DFT results

BiTaNbGe2Sb (space group Imm2)
functional: PBE+rVV10L
remark: doubtful: it includes the strain energy of another functional's geometry
alloy formation enthalpy from the P4mm parent compounds BiNb2Ge2Sb and BiTa2Ge2Sb: -1.446 meV per atom

Bi2Ge4Nb3Sb2Ta (space group I4mm)
functional: PBE
remark: doubtful: it includes the strain energy of another functional's geometry
alloy formation enthalpy from the P4mm parent compounds BiNb2Ge2Sb and BiTa2Ge2Sb: -2.758 meV per atom